First-principles data

| Crystal | Symmetry | Case | Functional | Result |
|---|---|---|---|---|
| Zn2Ge | Fm-3m | - | r2SCAN+D3(BJ) | DOS within ~0.2 eV of EF 0.175 states/eV per atom; average band velocity magnitude at EF 10.47 10⁵ m/s |
| ZnAuPd | Cm | -1.5% biaxial strain in the (001) plane | hybrid DFT (HSE06) | DOS within ~0.2 eV of EF 0.195 states/eV per atom; E_strain 5.080 meV per atom; avg. in-plane stress (+ = tension) -3.351 GPa |
| Ta2Hf3Sc | P-62m | - | MS2 | DOS within ~0.2 eV of EF 1.192 states/eV per atom |
| AlWMo | Fmm2 | - | DFT (r2SCAN) | DOS within ~0.2 eV of EF 0.721 states/eV per atom |